Computed values

tetragonal Zr$_{2}$Sr$_{2}$N$_{5}$ (P4/mmm) | r2SCAN | C$_{33}$ 155.1 GPa | C$_{44}$ 49.96 GPa | Poisson's ratio from the Hill-averaged bulk and shear moduli 0.356 | v$_{L}$ (polycrystal) 5.877 km s⁻¹ | transverse elastic wave velocity in the polycrystal 2.781 km s⁻¹ | elastic Debye temperature θ$_{D}$ 366.4 K
monoclinic IrNi$_{3}$Co$_{4}$ (P2/m) | PBEsol | N(E) within ~0.2 eV of E$_{F}$ 1.190 states/eV per atom | spin polarisation in the vicinity of the Fermi level -54.82 % | maximum spin magnetic moment on a single atom 1.764 Bohr magnetons
wurtzite CdS, uniaxially strained by +1% along [1$\bar{1}$00] | PBEsol+D3(BJ) | conduction-band effective mass 0.11 mₑ [observed: unstrained CdS (P63mc): electron mass = 0.2 m_e (0 K)]
tetragonal InFe$_{2}$Ti$_{2}$ (P4/mbm) | MACE-MPA-0 (machine-learned potential) | average volume per atom 15 Å^3/atom
hexagonal InMoTiC (P6$_{3}$mc) | PBEsol | lowest optical phonon frequency at Γ (imaginary shown as negative) 68.11 cm-1
lutetium copper phosphide (LuCu$_{3}$P$_{2}$) (P$\bar{3}$m1, trigonal) | rev-vdW-DF2 | E$_{form}$ -0.5 eV/atom
tetragonal SnSc$_{5}$S$_{4}$ (I4/m) | WC | N(E) within ~0.2 eV of E$_{F}$ 0.467 states/eV per atom
trigonal Co$_{3}$MoSi$_{5}$ (P3m1), constrained to the MoPt$_{3}$Si$_{5}$ lattice | HSE06 | calculated electronic band gap 0.0 eV
tetragonal Ga$_{2}$CS (I$\bar{4}$2d) | HSEsol | calculated min. direct gap 2.397 eV | hole effective mass (harmonic mean over directions) 0.347 mₑ
orthorhombic Bi$_{2}$La (Cmmm) | SevenNet-l3i5 (machine-learned potential) | average volume per atom 33 Å^3/atom
monoclinic NiTa$_{2}$As (P2$_{1}$/m) | r2SCAN | E$_{form}$ -0.5 eV/atom
monoclinic Pt$_{2}$VMoTe$_{8}$ (P2) | rev-vdW-DF2 | magnetic moment per atom 0.0 μB/atom
orthorhombic AlMn$_{3}$B$_{4}$ (Pmmm), biaxially strained by +1% in the (001) plane | PBEsol | N(E) within ~0.2 eV of E$_{F}$ 0.469 states/eV per atom | spin polarisation in the vicinity of the Fermi level 23.44 % | maximum spin magnetic moment on a single atom 1.642 Bohr magnetons | MAE (positive for easy axis) 0.017 meV atom⁻¹ | magnetocrystalline anisotropy energy density (positive for an easy axis) 0.326 MJ/m³ | orbital part of the moment on the most strongly magnetic element -0.005 Bohr magnetons
monoclinic Ga$_{2}$V$_{7}$O$_{6}$ (C2/m), constrained to the Ti$_{7}$Ga$_{2}$O$_{6}$ lattice | PBEsol (remark: doubtful) | N(E) within ~0.4 eV of E$_{F}$ 0.793 states/eV per atom
Nb2WTe6 (C2/m) | TM (remark: doubtful: it includes the strain energy of another functional's geometry) | E$_{form}$ -0.4 eV/atom
tetragonal TiZrO$_{4}$ (P$\bar{4}$2$_{1}$m), uniaxially strained by +1% along [001] | rigid-ion Morse (force field) | average volume per atom 12 Å^3/atom
triclinic C$_{6}$Cl$_{4}$F$_{8}$N$_{2}$O$_{6}$ (P$\bar{1}$) | rVV10 (remark: without LO-TO splitting) | highest Γ-point phonon frequency 1758 cm-1
In2GeO (I-42d) | MVS (remark: doubtful: the average over energy may be far from the value at the Fermi level itself, and can even change the other way) | N(E) within ~0.2 eV of E$_{F}$ 0.075 states/eV per atom
D022 Al$_{3}$Nb, biaxially strained by +1% in the (110) plane | r2SCAN | N(E) within ~0.2 eV of E$_{F}$ 0.150 states/eV per atom | strain-induced change in total energy 3.374 meV atom⁻¹ | average of the two in-plane principal stresses (tension taken as positive) 3.353 GPa | ⟨v$_{F}$⟩ 2.944 10⁵ m/s
rhombohedral CaPb$_{2}$B$_{6}$O$_{12}$ (R$\bar{3}$), biaxially strained by -2.25% in the (0001) plane | HSE06 | calculated min. direct gap 5.621 eV
trigonal NbHf$_{2}$Se$_{3}$Te$_{3}$ (P3m1) | MS-PBEl | N(E) within ~0.2 eV of E$_{F}$ 0.424 states/eV per atom
LiSmPd2P2 (P-3m1) | PBEsol | average volume per atom 16 Å^3/atom
trigonal TaW$_{3}$S$_{2}$Se$_{4}$Te$_{2}$ (P3m1) | rev-vdW-DF2 | N(E) within ~0.4 eV of E$_{F}$ 0.292 states/eV per atom
rhombohedral SnB$_{2}$VO$_{6}$ (R$\bar{3}$), uniaxially strained by -2.4% along [0001] | PBEsol+DMFT | largest long-lived d-shell local moment in the paramagnetic state 0.997 Bohr magnetons | max. d-shell μ$_{inst}$ 1.528 Bohr magnetons
hexagonal HgRbCO$_{3}$F (P$\bar{6}$m2) | r2SCAN+D3(BJ) (remark: doubtful: it includes the strain energy of another functional's geometry) | E$_{form}$ -1.6 eV/atom
TaW7 (Immm) | PBEsol | N(E) within ~0.2 eV of E$_{F}$ 0.381 states/eV per atom
hexagonal MoFe$_{2}$ (P6$_{3}$/mmc), +1.5% biaxial strain parallel to (11$\bar{2}$0), zero out-of-plane strain | MACE-MPA-0 (machine-learned potential) | strain-induced change in total energy 8.180 meV atom⁻¹ | average of the two in-plane principal stresses (tension taken as positive) 6.638 GPa
Hf2AlN (R3m) | r2SCAN | average volume per atom 16 Å^3/atom
CaLiAs (P-6m2) | HSE06 | E$_{form}$ -1.0 eV/atom
tetragonal InAu$_{5}$Co$_{4}$ (P4/mmm), constrained to the Co$_{4}$Pt$_{5}$In lattice | PBEsol | magnetic moment per atom 0.7 μB/atom
tetragonal CoRuSc$_{4}$ (P4/mmm) | optPBE-vdW | N(E) within ~0.2 eV of E$_{F}$ 0.684 states/eV per atom | spin polarisation in the vicinity of the Fermi level 5.25 % | maximum spin magnetic moment on a single atom 0.816 Bohr magnetons
rhombohedral In$_{2}$LaNaI$_{6}$ (R3) | vdW-DF-C09 (remark: doubtful: it relaxed to a cell whose proportions differ from the given one's by over 8%) | calculated electronic band gap 2.5 eV